HSE06 on r2SCAN geometries predicts that an O atom (bonded to 1 In, 1 Ga and 2 Zn; to 1 Ga and 2 Zn without the defect; 3.55 Å from the defect) at an O vacancy (charge +2; the missing O was bonded to 1 Ga and 3 Zn; nearest metals Zn at 2.1 Å, Zn at 2.1 Å, Ga at 2.1 Å, Zn at 2.3 Å and Ga at 3.1 Å) in amorphous InGaZnO4 (remark: such values missed their lab check; a learned potential made the glass; the sign means little, as η is near 1) has a ¹⁷O C_Q of -1.88 MHz.

rev-vdW-DF2 gives the reaction AlCl3* → AlCl2* + Cl* on Ru(0001) (remark: this method missed its lab check; it probably has a faster way to split; no saddle, as the path falls straight to the products; the top lies below the separated reactants or products) a maximum energy along the proposed reaction path, relative to the adsorbed reactant of -0.09 eV and an E_a,app along the proposed path (gas-phase reactant as reference) of -2.42 eV.

HSE06-D3(BJ)//r2SCAN+rVV10 gives the etch step (*Si)(*SiH)2SiH + HCl(g) → (*Si)(*SiH)SiHCl + *SiH2 (HCl breaking the Si-Si chain bond) on H-covered Si(110) with one adatom bound to each topmost Si (periodic slab with a lateral area of 1.25 nm²) (remark: not checked against measurements) a pre-reaction adsorption energy (negative = favorable) of -0.17 eV and a product energy relative to the separated reactants of 0.11 eV.

RPBE-D3//r2SCAN+rVV10 predicts that N2 on amorphous SiO2 with 4.1 OH/nm² (coverage 0.69 × 10¹⁴ cm⁻², molecular state) (remark: the same calculation in r2SCAN+rVV10 missed its lab check; one small patch, and a learned potential made the glass; the surface is metastable, as it has a lower form) has an energy of adsorption, negative when adsorption is favorable of -0.23 eV.

a collision-limit estimate on r2SCAN-D4//PBE0-D3(BJ) gives the gas-phase reaction GaBr3(AsH3) → GaBr3 + AsH3 (remark: not checked against measurements; at the collision or kT/h limit) an upper-limit estimate of log10(k_∞ / s⁻¹) at T = 400 °C of 13.1.

r2SCAN+rVV10 predicts that a single Ru adatom on Ta(110) with Mo in a quarter of its top layer (remark: not checked against measurements; the added element's arrangement is assumed) has a lowest-barrier direction's hop activation energy of 0.825 eV.

RPBE gives the bcc Mo Σ13 (431)[-111] symmetric tilt grain boundary containing Ag (areal solute density 1/1.01 nm⁻²) (remark: only its sign in r2SCAN was checked against measurements) a Rice-Wang strengthening energy per solute atom (positive = strengthening, negative = embrittling), solute left at its as-cleaved site of -1.02 eV.

harmonic transition-state theory on optB88-vdW//rev-vdW-DF2 predicts that the reaction TiCl* + H* → Ti* + HCl* on Si-terminated C49-TiSi2(021) (axes a < c < b) (remark: the same calculation in rev-vdW-DF2 missed its lab check on barriers) has a log10 of the forward rate constant in s⁻¹ at 200 °C, per site at unit coverages of -13.3, a log10 of the forward rate constant in s⁻¹ at 300 °C, per site at unit coverages of -8.6, a log10 of the forward rate constant in s⁻¹ at 400 °C, per site at unit coverages of -5.4 and a log10 of the reverse rate constant in s⁻¹ at 300 °C, per site at unit coverages of 11.4.

a collision-limit estimate on CCSD(T)//PBE0-D3(BJ) gives the gas-phase reaction SnMe3(GeH3) → SnMe3 + GeH3 (remark: not checked against measurements) an upper-limit estimate of log10(k_∞ / s⁻¹) at T = 200 °C of -12.2, an upper-limit estimate of log10(k_∞ / s⁻¹) at T = 300 °C of -6.9 and an upper-limit estimate of log10(k_∞ / s⁻¹) at T = 400 °C of -3.2.

optB88-vdW//r2SCAN+rVV10 gives HfCl4 adsorbed on a full inhibitor layer of pentanenitrile (bound by BuCN → C5H8N* + ½ H2; 2.7 per nm²), less one molecule per cell, on bare W(110) slab (lateral cell area: 1.48 nm²) (remark: not checked against measurements) an adsorption energy of the intact molecule, negative when bound of -2.17 eV.

r2SCAN on HSE06 geometries predicts that a vacancy of O next to a vacancy of O in HfSiO4 (I41/amd) (charge -3, spin 1/2, about C1 symmetry, nucleus: Hf with 6 O at 2.11 to 2.68 Å and 1 Hf at 3.06 Å, 3.06 Å from the atom with the most spin) (remark: hardly checked against measurements for such a metal; the orbital term is left out, and may be large; the isotropic part lacks core polarization) has an isotropic component of the ¹⁷⁷Hf hyperfine tensor of 106 MHz and a dipolar ¹⁷⁷Hf hyperfine coupling constant T (A∥ = a_iso + 2T) of 8.06 MHz.

r2SCAN predicts that Al-Hf divacancy in Al3Hf (I4/mmm) (D022 structure) (remark: not checked against measurements) has a saddle-point volume minus initial-state volume for a basal-plane jump of -0.2 Å³, a Vineyard attempt frequency in the basal plane of 8.2 THz and a magnitude of the imaginary frequency at the saddle point for basal-plane migration of 2.4 THz.

B3LYP-D4/C-PCM with no outer waters predicts that aqueous [Ru(C2H7O7P2)(H2O)5]²⁺ (octahedral, doublet, ligand bound by 1 phosphoryl O, protonated at alcohol O and phosphoryl O ×3; ligand, in any protonation state: 1-hydroxyethane-1,1-diphosphonate) has a highest vibrational wavenumber in the harmonic approximation of 3782 cm⁻¹.

r2SCAN-D4//ωB97X-D3(BJ) predicts that the gas-phase dissociative ionization e⁻ + Si(CH2tBu)F3 → SiF3⁺ + CH2tBu + 2 e⁻ (remark: not checked against measurements) has a 0 K thermochemical threshold energy of 13.15 eV.

transition-state theory on r2SCAN+rVV10 predicts that the reaction B-O + HF → B-F + H-O of one molecule with one B-O bond in Si28B6P4O75 model of BPSG with three B and two P for every 14 Si (one typical site, d(B–O) = 1.35 Å, ∠B–O–Si = 142°, attacked B coordination 3 O, leaving O coordination 1 B + 1 Si) (remark: not checked against measurements; the glass is a bond-switching model; may be several orders of magnitude too high; the highest of 2 saddles; no tunnelling or back reaction) has a log10 rate coefficient (s⁻¹, molecule already at the bond, 25 °C) of -7.1 and a log₁₀ k_eff (effective rate per bond in s⁻¹, equilibrium with 1 bar gas, 25 °C) of -7.2.

RPBE-D3//r2SCAN+rVV10 gives HCOOH adsorbed at the bare (010) face of β-Ga2O3 (coverage 0.73 per nm², reacted: split into CHO2 (on Ga) and H (on O), 1 O-H bond opened) (remark: the surface is metastable, as it has a lower form; other products may be lower) a reactive adsorption energy relative to the gas-phase molecule (negative = exothermic) of -2.57 eV.